When the reaction Si-C + H2O → Si-OH + H-C of one molecule with one Si-C bond in amorphous SiOCN with 11 at.% H (Si<sub>40</sub>O<sub>40</sub>N<sub>18</sub>C<sub>10</sub>H<sub>14</sub> model) (at one 1.88 Å bond picked as typical, with the attacked Si bonded to 2 O, 1 N and 1 C, and the leaving C to 4 Si at angles of 105°, 111° and 122° to the bond) is calculated with transition-state theory on r2SCAN+rVV10 (remark: not checked against measurements; the glass is a bond-switching model; no tunnelling or back reaction), the log10 of the prefactor in s⁻¹ (including the zero-point term, 900 °C) is 12.4.

We ran B3LYP-D4/C-PCM on the sixth transition state in the aqueous cleavage of the Si-N bond of Si(NH2)2F-NHSiH3 (a cluster model of silicon nitride) by NH2OH (by its O) (3 further explicit waters, etchant at 1 mol/L, associative path; at this point: H transfer) and found that its Si-N distance (bond to the leaving group) is 1.908 Å and its magnitude of the imaginary frequency is 907 cm-1.

When the band of the symmetric C-H stretch of CH2 bonded to C and N (the lower in wavenumber of 2 such; one mode per cell) at the reacting site after the step O-H* + Hf(NEtMe)4 → O-Hf(NEtMe)3* + HNEtMe on 2×1-reconstructed (100) face of silicon with each row consisting of identically oriented OH–Si–Si–H dimers (1.2 nm² cell) is calculated with rev-vdW-DF2 (remark: the product may have lower forms), the harmonic wavenumber is 2835 cm-1.

When the reaction SiF3* → SiF2* + F* on Rh(211) is calculated with RPBE//rev-vdW-DF2, the activation barrier from the adsorbed reactant is 0.98 eV.

When one Br atom on free-standing monolayer h-BN with a single B vacancy (at the transition state for passing through) is calculated with r2SCAN+rVV10, the harmonic wavenumber of the guest with the sheet held still (highest mode) is 300 cm-1 and the harmonic wavenumber of the guest with the sheet held still (2nd highest mode) is 223 cm-1.

When an added Rh atom in hydrogenated amorphous silicon carbide with 42% H (SiC:H) (charge -1, Fermi level at mid-gap, mean over cells' lowest sites) is calculated with r2SCAN+rVV10 on r2SCAN geometries (remark: not checked against measurements; the glass is a bond-switching model), the solution energy (against bulk Rh) is 0.50 eV and the solution energy (against a free Rh atom) is -5.29 eV.

When CHNH* decomposition to CH* + NH* on an Si-terminated MnP-type RhSi(011) slab with axes labelled so that b < a < c is calculated with optB88-vdW//rev-vdW-DF2 (remark: the same calculation in rev-vdW-DF2 missed its lab check), the activation barrier from the adsorbed reactant is 1.78 eV.

When a Zn atom (neighbours O at 1.92, 1.98, 2.02 and 2.04 Å; nearest metal Ga at 2.89 Å; 4.64 Å from the defect) at an O vacancy holding two H (charge +1; as H2; the missing O was bonded to 3 Ga; nearest metals Ga at 1.9 Å, Ga at 2.4 Å, Ga at 2.8 Å, Ga at 3.0 Å and Ga at 3.2 Å) in a-InGaZnO (In:Ga:Zn = 1:4:1) is calculated with HSE06 on r2SCAN geometries (remark: not checked against measurements; a learned potential made the glass; the isotropic part lacks core polarization; this form is never the stable one in HSE06), the isotropic ⁶⁷Zn hyperfine coupling is 8.2 MHz, the principal ⁶⁷Zn hyperfine value (smallest in size) is 7.8 MHz, the principal ⁶⁷Zn hyperfine value (middle in size) is 8.0 MHz and the principal ⁶⁷Zn hyperfine value (largest in size) is 8.8 MHz.

When the gas-phase dissociative ionization e⁻ + Sb(NMe2)3 → Sb(NMe2)2⁺ + NMe2 + 2 e⁻ is calculated with B2GP-PLYP-D3(BJ)//ωB97X-D3(BJ) (remark: not checked against measurements), the thermochemical threshold energy at 0 K is 8.24 eV.

When Ta<sub>Be</sub> in wurtzite beryllia (P6<sub>3</sub>mc) is calculated with r2SCAN with HSE06 band edges (remark: an unsure finite-size correction), the zero phonon line (electron capture at charge +2) is 5.09 eV, the relaxation energy (electron capture at charge +2) is 1.19 eV, the mean phonon energy (electron capture at charge +2) is 107 meV, the lower bound on the Huang Rhys factor (electron capture at charge +2) is 11.1, the classical barrier to nonradiative capture (electron capture at charge +2) is 3.20 eV and the emission width at 300 K (electron capture at charge +2) is 0.85 eV.

We ran r2SCAN+rVV10 on the reaction Si-O + H2O → Si-OH + H-O of one molecule with one Si-O bond in amorphous SiO2 of low density (at one 1.63 Å bond picked as typical, with the attacked Si bonded to 4 O, and the leaving O to 2 Si at an angle of 136° to the bond, at the transition state) (remark: the glass is a bond-switching model) and found that its Bader charge of the attacked Si is 3.26 e, its Bader charge of the leaving O is -1.54 e, its Bader charge of the molecule's O is -1.41 e and its Bader charge of the transferred H is 0.67 e.

We ran LAK on r2SCAN geometries on an O atom (neighbours Ga at 1.85 Å (which has 4 O), Ga at 1.92 Å (4 O), Ga at 1.95 Å (4 O); 3.16 Å from the defect) at an O vacancy (charge +1; the missing O was bonded to 1 In and 2 Ga; nearest metals Ga at 1.9 Å, In at 2.2 Å, Ga at 2.4 Å, Ga at 3.4 Å and Ga at 3.7 Å) in amorphous In-Ga-O with In:Ga = 1:5 (remark: a learned potential made the glass; this form is never the stable one in HSE06) and found that its net s spin on the atom (in its PAW sphere) is 0.005 electrons and its net p spin on the atom (in its PAW sphere) is 0.035 electrons.

We ran r2SCAN+rVV10 on a Pca2_1 ZrO<sub>2</sub> (111) slab in vacuum (2 cation layers) (polar axis c, with 1 × (F⁻ added on the positive face and O replaced by F on the negative face) per 46 Å² cell) (remark: not checked against measurements) and found that its effective coordination number in cation layer 1 (counted from the polarization's positive face) is 5.7 and its effective coordination number in cation layer 2 (counted from the polarization's positive face) is 5.8.

We ran ωB97M-V//ωB97X-D3(BJ) on gaseous Ni(CO)2(CNMe) (name: dicarbonyl(methyl isocyanide)nickel) and found that its change in the cation's energy on relaxing from the neutral's geometry is -0.61 eV and its change in the anion's energy on relaxing from the neutral's geometry is -0.34 eV.

We ran rev-vdW-DF2//r2SCAN+rVV10 on gaseous GaF2Cl (remark: only r2SCAN+rVV10 has a lab check's verdict) and found that its dimerisation energy (per dimer, negative if bound) is -1.48 eV.

When an O atom (bonded to 3 Ga; 2.16 Å from the defect) at an O vacancy holding one H (charge +1; as H on metal; the missing O was bonded to 3 Ga; nearest metals Ga at 1.8 Å, Ga at 2.0 Å, Ga at 2.3 Å, Ga at 3.1 Å and Ga at 3.2 Å) in a-Ga<sub>2</sub>O<sub>3</sub> is calculated with LAK on r2SCAN geometries (remark: such values missed their lab check; a learned potential made the glass), the quadrupole coupling C_Q of ¹⁷O is 4.93 MHz.